Tl2CaHgF6 [P-1] by HSE06 hybrid DFT → calculated band gap 4.3 eV
Li6Sr3Ta2O11 [Pmma, #51] by r2SCAN+SOC → valence-band spin splitting Δ_v 0.00 meV, VB spin-splitting coefficient α 0.00 eV Å, conduction-electron spin splitting 0.00 meV, conduction band spin splitting parameter α_c 0.00 eV Å